{"formula": "CoGa2Ru", "sg": "P4/mmm, tetragonal", "xc": "DFT (r2SCAN)", "Ru NQCC (absolute value) [MHz]": 9.65, "max. NQR freq. (Ru) [MHz]": 2.79, "V_zz at the Ga nucleus [×10²¹ V/m²]": 3.61, "EFG asymmetry parameter η at the Ga site": 0.61, "Ga NQCC (absolute value) [MHz]": 14.9, "max. NQR freq. (Ga) [MHz]": 7.92}
{"formula": "GaNaTe2", "sg": "I4/mcm, tetragonal", "xc": "r2SCAN+rVV10", "Ga NQCC (absolute value) [MHz]": 3.50, "max. NQR freq. (Ga) [MHz]": 1.75, "V_zz at the Te nucleus [×10²¹ V/m²]": -35.1, "EFG asymmetry parameter η at the Te site": 0.49}
{"formula": "B2InNb4S", "sg": "P-6m2, hexagonal", "xc": "DFT (r2SCAN)", "B NQCC (absolute value) [MHz]": 0.109, "max. NQR freq. (B) [MHz]": 0.055, "V_zz at the S nucleus [×10²¹ V/m²]": 1.62, "EFG asymmetry parameter η at the S site": 0.00, "S NQCC (absolute value) [MHz]": 2.72, "max. NQR freq. (S) [MHz]": 1.36}
{"formula": "Au4BiSn3Sr2", "sg": "P-4m2, tetragonal", "xc": "DFT (r2SCAN)", "Bi NQCC (absolute value) [MHz]": 311, "max. NQR freq. (Bi) [MHz]": 51.8}
{"formula": "AcCsMgS3", "sg": "P21/m, monoclinic", "xc": "r2SCAN+rVV10", "Mg NQCC (absolute value) [MHz]": 6.37, "max. NQR freq. (Mg) [MHz]": 1.69, "V_zz at the Ac nucleus [×10²¹ V/m²]": 23.8, "EFG asymmetry parameter η at the Ac site": 0.20}
{"formula": "AlGeLa2Pt6", "sg": "C2/m, monoclinic", "xc": "DFT (r2SCAN)", "Al NQCC (absolute value) [MHz]": 12.9, "max. NQR freq. (Al) [MHz]": 3.83, "V_zz at the Ge nucleus [×10²¹ V/m²]": -8.54, "EFG asymmetry parameter η at the Ge site": 0.09, "Ge NQCC (absolute value) [MHz]": 40.5, "max. NQR freq. (Ge) [MHz]": 6.74}
{"formula": "HfTi3Al2", "sg": "P-3m1", "xc": "DFT (r2SCAN)", "Al NQCC (absolute value) [MHz]": 3.54, "max. NQR freq. (Al) [MHz]": 1.06}
{"formula": "Te4TiV", "sg": "C2/m, monoclinic", "xc": "r2SCAN+rVV10", "V NQCC (absolute value) [MHz]": 4.17, "max. NQR freq. (V) [MHz]": 0.838}